Simulation summary

gaseous SrH⁻, singlet, anion of: strontium monohydride / ωB97X-D3(BJ) / distance between Sr and H 2.276 Å